| Compound | Symmetry | Case | Theory | Bader charge of the Na atom in charge state -1 [e] |
|---|---|---|---|---|
| Ge4SeS3 | P-1 | Na dopant on a Ge site, ordered alloy, Wyckoff position 2i, coordinated by 3 S at an average distance of 2.44 Å | r²SCAN+rVV10 | 0.86 |